Simulation summary

| Formula | Space group | Theory | Remark | Result | measured |
|---|---|---|---|---|---|
| tetragonal Bi2Hg2RbCs | P4mm | MACE-MPA-0 (machine-learned potential) | - | arithmetic mean of the Voigt and Reuss shear moduli 6.07 GPa; isotropic Young's modulus in the Voigt–Reuss–Hill (VRH) scheme 15.81 GPa; C11 23.99 GPa; C12 5.09 GPa; C13 10.25 GPa; C33 21.05 GPa | - |
| monoclinic InKCs2I4 | P2/m | PBEsol | - | arithmetic mean of the Voigt and Reuss shear moduli 5.24 GPa; isotropic Young's modulus in the Voigt–Reuss–Hill (VRH) scheme 13.78 GPa; Poisson's ratio (Hill) 0.315; isotropic aggregate VP 2.199 km/s; transverse sound velocity vt of the polycrystalline aggregate 1.143 km/s | - |
| tetragonal CuTi2Ge | P4/mmm | PET-OMat-S (machine-learned potential) | - | arithmetic mean of the Voigt and Reuss shear moduli 48.76 GPa; isotropic Young's modulus in the Voigt–Reuss–Hill (VRH) scheme 129.4 GPa; C11 160.6 GPa; C12 89.36 GPa; C13 114.0 GPa; C33 181.3 GPa | - |
| monoclinic In2KCsO2 | Cm | MACE-MPA-0 (machine-learned potential) | - | arithmetic mean of the Voigt and Reuss shear moduli 7.82 GPa; isotropic Young's modulus in the Voigt–Reuss–Hill (VRH) scheme 19.83 GPa; Poisson's ratio (Hill) 0.268; isotropic aggregate VP 2.383 km/s; transverse sound velocity vt of the polycrystalline aggregate 1.341 km/s; Debye temperature from elastic constants 147.0 K | - |
| orthorhombic Ga5P4As | Imm2 | GFN1-xTB (tight binding) | - | arithmetic mean of the Voigt and Reuss shear moduli 37.42 GPa; isotropic Young's modulus in the Voigt–Reuss–Hill (VRH) scheme 94.55 GPa; Poisson's ratio (Hill) 0.263; empirically estimated Vickers hardness 5.651 GPa; isotropic aggregate VP 5.399 km/s; transverse sound velocity vt of the polycrystalline aggregate 3.061 km/s | - |
| rhombohedral AgBa2NaBr6 | R3 | PET-OMat-S (machine-learned potential) | - | arithmetic mean of the Voigt and Reuss shear moduli 3.86 GPa; isotropic Young's modulus in the Voigt–Reuss–Hill (VRH) scheme 10.73 GPa; C11 23.86 GPa; C12 17.40 GPa; C13 12.96 GPa; C33 17.21 GPa | - |
| Pb | Fm-3m | PET-OMAD-S (machine-learned potential) | - | arithmetic mean of the Voigt and Reuss shear moduli 8.08 GPa; isotropic Young's modulus in the Voigt–Reuss–Hill (VRH) scheme 22.66 GPa; C11 44.45 GPa; C12 36.13 GPa; C44 12.57 GPa; Poisson's ratio (Hill) 0.403 | shear modulus = 5.4 GPa, Young's modulus = 16 GPa, C11 = 49.5 GPa (single crystal, 298 K, adiabatic), C12 = 39.2 GPa (fcc), C44 = 14.4 GPa (single crystal, 293 K, ultrasonic), Poisson's ratio = 0.45 (approximate) |
| K2PdH6 | Fm-3m | PBEsol | - | arithmetic mean of the Voigt and Reuss shear moduli 9.21 GPa; isotropic Young's modulus in the Voigt–Reuss–Hill (VRH) scheme 23.42 GPa; C11 28.89 GPa; C12 11.10 GPa; C44 9.43 GPa | - |
| rhombohedral WMoNb2V2P6 | R3 | MACE-MPA-0 (machine-learned potential) | - | arithmetic mean of the Voigt and Reuss shear moduli 135.9 GPa; isotropic Young's modulus in the Voigt–Reuss–Hill (VRH) scheme 339.4 GPa; C11 364.4 GPa; C12 136.3 GPa; C13 152.2 GPa; C33 418.1 GPa | - |
| TiTa2Nb2 | C2/m | PET-OMAD-S (machine-learned potential) | - | arithmetic mean of the Voigt and Reuss shear moduli 23.66 GPa; isotropic Young's modulus in the Voigt–Reuss–Hill (VRH) scheme 67.39 GPa; Poisson's ratio (Hill) 0.424; isotropic aggregate VP 3.963 km/s; transverse sound velocity vt of the polycrystalline aggregate 1.441 km/s; Debye temperature from elastic constants 188.2 K | - |
| hexagonal Al3Ag2Ba | P6/mmm | PET-OMat-S (machine-learned potential) | - | arithmetic mean of the Voigt and Reuss shear moduli 35.31 GPa; isotropic Young's modulus in the Voigt–Reuss–Hill (VRH) scheme 89.08 GPa; C11 95.75 GPa; C12 36.97 GPa; C13 44.13 GPa; C33 124.2 GPa | - |
| rhombohedral Al5In2As4Sb3 | R3m | PBEsol | - | arithmetic mean of the Voigt and Reuss shear moduli 28.84 GPa; isotropic Young's modulus in the Voigt–Reuss–Hill (VRH) scheme 74.08 GPa; C11 99.06 GPa; C12 38.18 GPa; C13 32.04 GPa; C33 112.8 GPa | - |
| Mo5Ir | Cmmm | PET-OMat-S (machine-learned potential) | - | arithmetic mean of the Voigt and Reuss shear moduli 86.10 GPa; isotropic Young's modulus in the Voigt–Reuss–Hill (VRH) scheme 231.7 GPa; Poisson's ratio (Hill) 0.346; isotropic aggregate VP 5.544 km/s; transverse sound velocity vt of the polycrystalline aggregate 2.692 km/s; Debye temperature from elastic constants 360.0 K | - |
| cubic FeLaF6 | Fm-3m | PBEsol | - | arithmetic mean of the Voigt and Reuss shear moduli 28.60 GPa; isotropic Young's modulus in the Voigt–Reuss–Hill (VRH) scheme 76.65 GPa; C11 197.1 GPa; C12 21.16 GPa; C44 10.26 GPa; largest local magnetic moment (spin contribution) 4.062 μ_B | - |
| Mg2Zn3O5 | Cm | PBEsol | - | arithmetic mean of the Voigt and Reuss shear moduli 41.57 GPa; isotropic Young's modulus in the Voigt–Reuss–Hill (VRH) scheme 113.0 GPa; Poisson's ratio (Hill) 0.359; isotropic aggregate VP 6.438 km/s; transverse sound velocity vt of the polycrystalline aggregate 3.018 km/s | - |
| rhombohedral MoPb3O6 | R-3 | PET-OMat-S (machine-learned potential) | - | arithmetic mean of the Voigt and Reuss shear moduli 17.51 GPa; isotropic Young's modulus in the Voigt–Reuss–Hill (VRH) scheme 48.86 GPa; C11 100.1 GPa; C12 61.91 GPa; C13 69.26 GPa; C33 100.5 GPa | - |
| monoclinic SbB3O6 | C2 | PBEsol | - | arithmetic mean of the Voigt and Reuss shear moduli 34.12 GPa; isotropic Young's modulus in the Voigt–Reuss–Hill (VRH) scheme 83.65 GPa; Poisson's ratio (Hill) 0.226; isotropic aggregate VP 5.082 km/s; transverse sound velocity vt of the polycrystalline aggregate 3.025 km/s | - |
| orthorhombic AgYBaSe3 | Cmcm | PET-OMAD-S (machine-learned potential) | - | arithmetic mean of the Voigt and Reuss shear moduli 22.76 GPa; isotropic Young's modulus in the Voigt–Reuss–Hill (VRH) scheme 58.62 GPa; Poisson's ratio (Hill) 0.288; isotropic aggregate VP 3.546 km/s; transverse sound velocity vt of the polycrystalline aggregate 1.935 km/s; Debye temperature from elastic constants 216.9 K | - |
| tetragonal PbCdNa2O4 | I-42m | SevenNet-0 (machine-learned potential) | - | arithmetic mean of the Voigt and Reuss shear moduli 13.32 GPa; isotropic Young's modulus in the Voigt–Reuss–Hill (VRH) scheme 36.74 GPa; C11 61.75 GPa; C12 54.28 GPa; C13 41.90 GPa; C33 59.60 GPa | - |
| hexagonal Zn3Ni2IrZr3 | P-62m | PBEsol | - | arithmetic mean of the Voigt and Reuss shear moduli 52.87 GPa; isotropic Young's modulus in the Voigt–Reuss–Hill (VRH) scheme 142.3 GPa; C11 242.6 GPa; C12 123.7 GPa; C13 132.4 GPa; C33 157.8 GPa | - |
| NiZnAl | Pmmm | SevenNet-0 (machine-learned potential) | doubtful: it relaxed to a cell whose proportions differ from the given one's by over 8% | arithmetic mean of the Voigt and Reuss shear moduli 33.12 GPa; isotropic Young's modulus in the Voigt–Reuss–Hill (VRH) scheme 89.41 GPa; Poisson's ratio (Hill) 0.350; isotropic aggregate VP 5.085 km/s; transverse sound velocity vt of the polycrystalline aggregate 2.444 km/s; Debye temperature from elastic constants 331.1 K | - |
| tetragonal CdTlIr4Sr4Si2 | I4mm | PET-OMat-S (machine-learned potential) | - | arithmetic mean of the Voigt and Reuss shear moduli 31.24 GPa; isotropic Young's modulus in the Voigt–Reuss–Hill (VRH) scheme 76.67 GPa; C11 129.5 GPa; C12 28.89 GPa; C13 23.41 GPa; C33 51.92 GPa | - |
| Hf2TiRh3 | P4/mmm | PET-OMat-S (machine-learned potential) | - | arithmetic mean of the Voigt and Reuss shear moduli 41.77 GPa; isotropic Young's modulus in the Voigt–Reuss–Hill (VRH) scheme 116.2 GPa; C11 213.6 GPa; C12 156.2 GPa; C13 156.8 GPa; C33 246.5 GPa | - |
| trigonal Al2BP2As | P3m1 | PET-MAD-S 1.6+D3(BJ) (machine-learned potential) | - | arithmetic mean of the Voigt and Reuss shear moduli 60.99 GPa; isotropic Young's modulus in the Voigt–Reuss–Hill (VRH) scheme 150.6 GPa; C11 174.8 GPa; C12 50.85 GPa; C13 44.33 GPa; C33 227.2 GPa | - |